With DFT (r2SCAN), we obtain for Sc4Sb3Se [Pm-3m] (on the lattice of Sc4As3Se) a density of states within about 0.2 eV of the Fermi level of 0.238 states/eV per atom. With DFT (r2SCAN), we obtain for the Ba-Ni compound BaNi [P63/mmc] a density of states within about 0.2 eV of the Fermi level of 0.756 states/eV per atom. With MS0, we obtain for strontium yttrium zinc silicide (SrYZn2Si2) [P-3m1] a density of states within about 0.2 eV of the Fermi level of 0.391 states/eV per atom. With r²SCAN+D3(BJ), we obtain for Hf3S2 [I4/mmm] a density of states within about 0.2 eV of the Fermi level of 0.289 states/eV per atom. With SCAN, we obtain for Sc3GeTe2 [Immm] (on the lattice of Sc3SiTe2) a density of states within about 0.2 eV of the Fermi level of 0.393 states/eV per atom. Calculations on WC-type HfS [P-6m2] (+2.4% biaxial strain in the (11-20) plane) with DFT (LDA) yield a density of states within about 0.2 eV of the Fermi level of 0.054 states/eV per atom. Calculations on zirconium vanadium niobium nitride (ZrV2NbN4) [P4/mmm] with rVV10+SOC (remark: not the ground state) yield a density of states within about 0.2 eV of the Fermi level of 0.729 states/eV per atom, a largest spin moment on one atom of 1.179 μB and a largest orbital moment on one atom, in size of 0.017 μB. With HISS, we obtain for Hf4ZnN2S [P-6m2] a density of states within about 0.2 eV of the Fermi level of 0.258 states/eV per atom. Calculations on epsilon-dititanium nitride (-3% biaxial strain in the (110) plane, other dimensions held) with hybrid DFT (HSE06) yield a density of states within about 0.2 eV of the Fermi level of 0.321 states/eV per atom, an energy relative to the unstrained cell of 42.94 meV/atom and a mean in-plane stress, positive in tension of -20.57 GPa. Calculations on Hf4SnPN2 [P-6m2] with DFT (LDA) yield a density of states within about 0.2 eV of the Fermi level of 0.292 states/eV per atom. Calculations on mercury tin selenide (HgSnSe) [Cmme] (+2% biaxial strain in the (001) plane) with LDA (VWN) yield a density of states within about 0.2 eV of the Fermi level of 0.125 states/eV per atom. With vdW-DF, we obtain for the Ga-Au-Bi compound GaAuBi2 [R3m] a density of states within about 0.2 eV of the Fermi level of 0.630 states/eV per atom, a mean Fermi velocity of 4.933 10⁵ m/s, a shear modulus (Hill average) of 3.95 GPa, a Young's modulus (Hill average) of 11.39 GPa, an elastic constant C11 of 38.70 GPa and an elastic constant C12 of 27.49 GPa. Calculations on strontium platinum phosphide (SrPt3P) [I4mm] (on the lattice of CaPt3P) with optB88-vdW yield a density of states within about 0.2 eV of the Fermi level of 0.618 states/eV per atom. With hybrid DFT (HSE06), we obtain for the Ti-Pd compound TiPd7 [I4/mmm] (-1.2% biaxial strain in the (100) plane) a density of states within about 0.2 eV of the Fermi level of 0.497 states/eV per atom, an energy relative to the unstrained cell of 2.731 meV/atom and a mean in-plane stress, positive in tension of -2.168 GPa. Calculations on cobalt tin oxide (CoSnO2) [P63/mmc] (on the lattice of CrSnO2) with HISS yield a density of states within about 0.2 eV of the Fermi level of 0.084 states/eV per atom. With DFT (PBEsol), we obtain for the Ti-Zn compound TiZn5 [Cmmm] (on the lattice of HfZn5) a density of states within about 0.2 eV of the Fermi level of 0.474 states/eV per atom. Calculations on the Sc-Sn compound Sc2Sn [P63/mmc] (on the lattice of Ti2Sn) with hybrid DFT (HSE06) yield a density of states within about 0.2 eV of the Fermi level of 0.863 states/eV per atom. Calculations on titanium vanadium tantalum carbide (TiVTa2C4) [P2/m] with hybrid DFT (HSE06) yield a density of states within about 0.2 eV of the Fermi level of 0.308 states/eV per atom. Calculations on Mn4GaAl [Cmmm] with vdW-DF-C09 yield a density of states within about 0.2 eV of the Fermi level of 1.002 states/eV per atom. With DFT (LDA), we obtain for B33 NiTi [Cmcm] (-1% biaxial strain in the (001) plane) a density of states within about 0.2 eV of the Fermi level of 0.737 states/eV per atom and a mean Fermi velocity of 2.069 10⁵ m/s. With DFT (r2SCAN), we obtain for the Mg-Lu-Y-Al compound MgLuYAl [F-43m] (on the lattice of MgLaYAl) a density of states within about 0.2 eV of the Fermi level of 0.586 states/eV per atom and a mean Fermi velocity of 4.500 10⁵ m/s. Calculations on B5N3As2 [Imm2] (on the lattice of B5N3P2) with DFT (PBEsol) yield a density of states within about 0.2 eV of the Fermi level of 0.042 states/eV per atom. With HSEsol, we obtain for the Mo-Pt compound MoPt3 [P4/mmm] a density of states within about 0.2 eV of the Fermi level of 0.520 states/eV per atom and a mean Fermi velocity of 7.763 10⁵ m/s. With SCAN, we obtain for zinc silicon diarsenide (ZnSiAs2) [R3m] (+1% biaxial strain in the (11-20) plane) a density of states within about 0.2 eV of the Fermi level of 0.113 states/eV per atom.